an O vacancy holding one H in amorphous In-Ga-Zn oxide (In:Ga:Zn = 10:1:1), mean over sites | HISS + transition-state theory with r²SCAN prefactors (remark: a learned potential made the glass; not checked against measurements; in r2SCAN it would probably ionise first at some sites) | log10 rate constant (s⁻¹) at 100 °C for M–H → M′–H transfer over the lowest barrier, q = +1: -9.9 | log10 rate constant (s⁻¹) at 250 °C for M–H → M′–H transfer over the lowest barrier, q = +1: -3.2 | log10 rate constant (s⁻¹) at 400 °C for M–H → M′–H transfer over the lowest barrier, q = +1: 0.5
dissociative electron attachment to gas-phase GeCl$_{2}$(THF) yielding GeCl$_{2}$⁻ and tetrahydrofuran, thf: tetrahydrofuran | B2GP-PLYP-D3(BJ)//ωB97X-D3(BJ) (remark: not checked against measurements) | thermochemical threshold at 0 K: -0.56 eV